rev-vdW-DF2 predicts that the band of the antisymmetric Hf-Cl stretch of Cl bonded to Hf (2 modes per cell) at the reacting site after the step Si-H* + HfCl4 → Si-HfCl3* + HCl on Si0.5Ge0.5(100)-(2×1), with one H on each dimer atom (1.2 nm² cell) (remark: one random arrangement of the alloy; the product may have lower forms) has a harmonic wavenumber (intensity-weighted mean) of 384 cm-1.
binary-encounter-Bethe (BEB) theory on Hartree-Fock orbitals with an ωB97M-V threshold gives gaseous In(NHMe)3 (name: tris(methylamido)indium) (remark: not checked against measurements) an electron-impact ionization rate coefficient (Maxwellian electrons, kT = 2 eV) of 8.7e-16 m³/s, an electron-impact ionization rate coefficient (Maxwellian electrons, kT = 3 eV) of 5.4e-15 m³/s, an electron-impact ionization rate coefficient (Maxwellian electrons, kT = 5 eV) of 2.9e-14 m³/s and an electron-impact ionization rate coefficient (Maxwellian electrons, kT = 10 eV) of 1.4e-13 m³/s.
DFT-r2SCAN gives F_i in C (Fd-3m, No. 227) a Bader charge of the F atom (defect charge +1) of -0.73 e, a Bader charge of the F atom (defect charge 0) of -0.71 e and a Bader charge of the F atom (defect charge -1) of -0.72 e.
CCSD(T)//ωB97X-D3(BJ) predicts that gaseous GaF3(CO) (name: carbonyltrifluorogallium) (remark: not checked against measurements) has a vertical ionization energy of 14.50 eV, a vertical electron affinity of 0.03 eV, an adiabatic electron affinity of 1.63 eV and an anion vertical detachment energy of 2.90 eV.
LAK predicts that LaNiPO (P4/nmm, No. 129) (DFT-r2SCAN optimised crystal structure) has a product ρλ of resistivity and mean free path (constant mean free path, along a) of 11.6 ×10⁻¹⁶ Ω m², a product ρλ of resistivity and mean free path (constant mean free path, along c) of 1800 ×10⁻¹⁶ Ω m² and a product ρλ of resistivity and mean free path (constant mean free path, from the conductivity's mean over directions) of 17.4 ×10⁻¹⁶ Ω m².
HSE06 on r²SCAN geometries gives an O atom (bonded to 3 Ga; 3.74 Å from the defect) at an O vacancy (charge +2; the missing O was bonded to 3 Ga; nearest metals Ga at 1.9 Å, Ga at 2.1 Å, Ga at 2.3 Å, Ga at 3.0 Å and Ga at 3.1 Å) in Ga2O3 in the amorphous state (remark: such values missed their lab check; a learned potential made the glass; includes a lasting rearrangement of the glass) a quadrupole coupling C_Q of ¹⁷O of 5.46 MHz.
RPBE ΔSCF on r²SCAN+rVV10 geometries predicts that a Cl atom (bonded to 3 Cu of the surface; one of 2 alike) of reacted SO2Cl2 (split into O2S (on Cu) and 2 × Cl (on Cu)) on adsorbate-free Cu(111) (surface coverage 1.14 nm⁻²) (remark: not checked against measurements; other products may be lower) has a core-level Cl 2p3/2 binding-energy shift (relative to Cl bonded to S in gaseous SO2Cl2, after adding the adsorbate-free surface's work function) of -4.17 eV.
harmonic transition-state theory on rev-vdW-DF2 predicts that the reaction Ti(CH3)2Cp2* → Ti(CH3)Cp2* + CH3* on Si-terminated C54-TiSi2(111) precovered with 8.8 Si per nm² (lateral cell area: 1.82 nm²) (remark: this method missed its lab check on clean surfaces' barriers; the search may have missed a lower arrangement of the layer; may be too fast, as any rise to the separated fragments isn't counted) has a log10 of the reaction probability per collision from the gas (300 °C) of -0.1.
LDA on r²SCAN+rVV10 geometries gives the short-circuited TiN(111)/wz-Al0.67Sc0.33N(0001)/TiN(111) heterostructure with each electrode terminated by its Ti plane (8 cation planes thick, ordered alloy with zigzag chains of the rarer cation, rock-salt TiN strained to fit the film, abrupt single-domain model, with 1 N added for each outermost cation at its top interface, polarized toward the top interface) (remark: not checked against measurements; the electrode is strained by up to 5.6%) an out-of-plane electric field in the film (negative if it opposes the polarization) of 7.1 MV/cm.
ωB97X-D3(BJ) predicts that gaseous InEt2(hmds) (name: (bis(trimethylsilyl)amido)diethylindium (INCA-1)) has a zero-point energy of 9.783 eV.
DFT-r2SCAN gives P_i in Ir (Fm-3m, No. 225) (lowest-energy site, P coordinated by 6 Ir) (remark: rough, from a coarse k-mesh) a relaxation volume of 19.3 Å³.
HSE06+D3(BJ)//r²SCAN+rVV10 gives a 2-atom W nanocluster on the (0001) face of 4H-SiC, with one hydrogen atom bound to each outermost silicon atom (lowest-energy configuration found, surface reaction allowed) (remark: the same calculation in r2SCAN+rVV10 missed its lab check; it reacts with the surface, and a lower structure may well be missing; the program warned about an electronic state) a binding energy per atom against isolated adatoms (positive if bound) of 1.40 eV.
PBEsol on rescaled r²SCAN geometries gives a free-standing 2.33 nm thick (100) film of TiN (Fm-3m) (11 atomic layers) a density of states at the Fermi level of 0.380 states/(eV atom).
DFT-r2SCAN predicts that InGaZnO4:Sb (R3m) at a doping concentration of 7.7×10²⁰ cm⁻³ (6.25% of In replaced) (layered Ga/Zn ordering, periodically repeated neutral impurities, r2SCAN lattice of the pure host crystal, spin-orbit coupling not included) (remark: not checked against measurements) has a calculated mean energy of the impurity band in the gap (above the valence band edge) of 1.49 eV, a calculated bottom of the impurity band in the gap (above the valence band edge) of 1.18 eV, a calculated top of the impurity band in the gap (above the valence band edge) of 1.55 eV, a filling of the impurity band in the gap of 100 %, a share on Sb of the impurity band in the gap of 29 % and a share on Sb's neighbors of the impurity band in the gap of 50 %.
r²SCAN+rVV10 gives anatase TiO2 with 1 Y for Ti and 1 interstitial H in 8 formula units (lowest arrangement found, stress-free, space group P1) (remark: not checked against measurements) an effective coordination number of Y of 5.8, a largest displacement of Y from its ideal site of 0.06 Å, a largest displacement of O from its ideal site of 0.79 Å, a mean bond length of H of 0.972 Å, a shortest bond of H of 0.972 Å and an effective coordination number of H of 1.
ωB97M-V/C-PCM//B3LYP-D4 gives Si–N bond cleavage by HF together with H3O⁺ in the silicon nitride cluster model Si(NH2)F2-NH2 in aqueous solution (3 more waters included explicitly, 1 mol dm⁻³ etchant with its components already associated, proceeds associatively) (remark: this method missed its lab check) a Gibbs energy of the reactant complex relative to the separated reactants (25 °C) of 8.8 kJ/mol, a Gibbs energy of the first intermediate relative to the separated reactants (adduct, 25 °C) of -56.6 kJ/mol, a Gibbs energy of the second intermediate relative to the separated reactants (adduct, 25 °C) of -60.0 kJ/mol, a Gibbs energy of the third intermediate relative to the separated reactants (adduct, 25 °C) of -98.8 kJ/mol, a Gibbs energy of the third transition state relative to the separated reactants (Si-O forms, 25 °C) of -94.9 kJ/mol and a Gibbs energy of the fourth intermediate relative to the separated reactants (adduct, 25 °C) of -150.9 kJ/mol.
DFT (LDA) gives Ti/C co-substituted wurtzite Al0.67Sc0.33N (4.17% of cation sites Ti, 4.17% of anion sites C) (stress-free, single Al30Sc16Ti2C2N46 special quasirandom structure, collective polarization reversal through the hexagonal-BN-like intermediate) (remark: not checked against measurements) a switching barrier of 35.8 meV per formula unit, an energy of the reversed state relative to the start, with the dopants left in place of 8.6 meV per formula unit and a spontaneous polarization (half the charge switched along c) of 101.6 μC/cm².
DFT-r2SCAN gives an O atom (neighbours Ga at 1.90 Å (which has 5 O), Ga at 1.93 Å (5 O), Zn at 1.95 Å (4 O), In at 2.28 Å (6 O)) in a-InGaZnO (In:Ga:Zn = 4:2:3) (quenched structure 1, no defects) (remark: not checked against measurements; a learned potential made the glass) an initial-state O 1s binding-energy shift (relative to its element's mean in the defect-free film) of 0.15 eV.
ωB97M-V//ωB97X-D3(BJ) gives the gas-phase fragmentation of ScCl2Br⁺ to Br⁺ and neutral ScCl2 (remark: not checked against measurements; unsure, as CCSD(T) disagrees) a dissociation energy at 0 K of 5.60 eV.
HSE06 on r²SCAN geometries predicts that an O atom (bonded to 2 Ga and 1 Zn at 1.86 to 2.04 Å) in amorphous In-Ga-Zn oxide (In:Ga:Zn = 1:3:2) (defect-free, quenched sample 4) (remark: such values missed their lab check; a learned potential made the glass) has a quadrupole coupling C_Q of ¹⁷O of -6.34 MHz.
optB88-vdW//rev-vdW-DF2 gives the reaction CH2C(O)CHCO* → CHC(O)CHCO* + H* on Ru(10-11) (remark: not checked against measurements) a reaction energy (each species adsorbed separately) of 0.25 eV.
DFT-r2SCAN gives an O atom (bonded to 1 In, 1 Ga and 1 Zn; to 2 In, 1 Ga and 1 Zn without the defect; 2.68 Å from the defect) at interstitial H (charge -1; as a hydroxyl; nearest metals Ga at 2.5 Å, Zn at 2.5 Å, Ga at 2.9 Å, Zn at 2.9 Å and Zn at 3.2 Å) in amorphous InGaZnO4 of low density (4.75 g/cm³) (remark: such values missed their lab check; a learned potential made the glass; metals trap two of the electrons, and in HSE06 such forms are almost never as stable as charge +1; includes a lasting rearrangement of the glass) a quadrupole coupling C_Q of ¹⁷O of 4.78 MHz and a field-gradient asymmetry η of 0.40.
DFT-r2SCAN gives YPd2Si2 (I4/mmm, No. 139) (remark: not checked against measurements) a share of the projected density of states at the Fermi level (Pd s orbitals) of 3 %, a share of the projected density of states at the Fermi level (Pd p orbitals) of 3 % and a share of the projected density of states at the Fermi level (Pd d orbitals) of 32 %.
HSE06 + Boltzmann transport with a constant mean free path predicts that Zr4Al3 (P6/mmm, No. 191) (DFT-r2SCAN optimised crystal structure) (remark: not checked against measurements) has a transverse orbital magnetoresistance Δρ/ρ (averaged over three axes, with field times mean free path at 100 T nm) of 1.9 %, a transverse orbital magnetoresistance Δρ/ρ (averaged over three axes, with field times mean free path at 1000 T nm) of 56 %, a longitudinal orbital magnetoresistance Δρ/ρ (averaged over three axes, with field times mean free path at 100 T nm) of 0.52 % and a longitudinal orbital magnetoresistance Δρ/ρ (averaged over three axes, with field times mean free path at 1000 T nm) of 13 %.
rev-vdW-DF2 predicts that the reaction Ni(Me-amd)2* → Ni(Me-amd)* + Me-amd* on Si-terminated NiSi2(111) (Me-amd: N,N'-dimethylacetamidinate) has a Ni-N distance in the transition state (breaking bond) of 2.51 Å, a magnitude of the transition state's imaginary frequency (rigid slab) of 72 cm-1, a net Bader charge on the adsorbate in the transition state of -1.23 e and a zero-point correction to the forward barrier of -0.01 eV.
r²SCAN on r²SCAN+rVV10 geometries predicts that one Cl2 molecule in fluorinated silicate glass (SiOF) containing 7 at.% F (Si36F8O68 cell) (remark: not checked against measurements; the glass is a bond-switching model) has a barrier to permeation (highest point of the easiest path through the glass, relative to the free gas, median over 5 cells) of 1.38 eV and a barrier to diffusion (highest point of the easiest path through the glass, relative to the lowest site, median over 5 cells) of 1.43 eV.
LAK + Landauer transport gives B at the Σ3 (112)[1-10] symmetric tilt grain boundary (coherent twin) in bcc Mo (interstitial, 8.22 solute atoms per nm²) (remark: the same calculation in r2SCAN missed its lab check on pure metals' clean boundaries; may not be converged) a specific resistance added to the clean boundary's of 0.323 fΩ m², a specific resistance of 1.00 fΩ m², a mean electron reflection probability of 53.6 % and a Landauer conductance per area of 0.5358 ×10¹⁵ S/m².
HSE06 on r²SCAN+rVV10 geometries predicts that HfO2 in the tetragonal P42/nmc structure with V replacing 12.5% of the cations and N replacing 6.25% of the anions (unstressed, disorder represented by a single Hf28V4O60N4 quasirandom cell) (remark: not checked against measurements; the tetragonal cell is distorted, and is tetragonal only on average) has a highest filled level relative to the polar Pca21 phase's (aligned at the anions) of -0.04 eV and a lowest empty level relative to the polar Pca21 phase's (aligned at the anions) of -0.05 eV.
rev-vdW-DF2 gives a supported Mo_5 cluster on bare GaN(10-10) (prior to any reaction with the substrate) (remark: the same calculation in r2SCAN+rVV10 missed its lab check) an energy of the heaped or upright form less the flat-lying form of 0.68 eV.
ωB97M-V//ωB97X-D3(BJ) predicts that the unimolecular decomposition Ga(NH2)3⁻ → NH2 + Ga(NH2)2⁻ in vacuum (remark: not checked against measurements; the ion is at best metastable) has a dissociation energy at 0 K of 2.07 eV.
DFT-PBEsol predicts that polar orthorhombic (Pca21) HfO2 with Y on 6.25% of the cation sites and compensating vacancies on 1.56% of the O sites, with the dopants filling adjacent cation planes in turn, normal to the polar phase's c axis (stress-free, Hf30Y2O63 cell) (remark: not checked against measurements) has a Hill bulk modulus of 214 GPa and a Hill shear modulus of 105 GPa.
CCSD(T)//ωB97X-D3(BJ) gives the gas-phase dissociative ionization e⁻ + SiPh(OMe) → Si(OMe)⁺ + Ph + 2 e⁻ (remark: not checked against measurements) a thermochemical threshold energy at 0 K of 9.93 eV.